DFT results

Calculations on NaCaTiTaO₆ (P2₁) with Meep, on r2SCAN with the gap of HSE06 yield a zone efficiency of a planar lens at 365 nm of 77 %.